Task: estimate the TASK result for interstitial H near the interface of amorphous Al2O3 on monolayer MoS2 (0.4 Å into the monolayer MoS2 from interface 2, bonded to 1 S at charge +1, bonded to 1 S at charge -1) (remark: one site in one model; the same calculation in HSE06 missed its lab check).
Answer: thermodynamic charge transition level ε(+1/0) relative to the valence band maximum of monolayer MoS2 1.56 eV and thermodynamic charge transition level ε(0/-1) relative to the valence band maximum of monolayer MoS2 1.69 eV